Computed values

a C vacancy near the interface of nitrided SiO2 on the polar faces of 4H-SiC, 1.3 Å into the 4H-SiC from interface 1, the Si face, (0001), of 4H-SiC against nitrided SiO2, at a site bonded to 4 Si by HSE (remark: one site in one model) -> net spin moment of the cell at charge -1 1 μB, minimum Si–Si distance across the vacancy (q = -1) 2.41 angstrom, highest Hirshfeld atomic spin density, on Si, q = -1 0.24 μB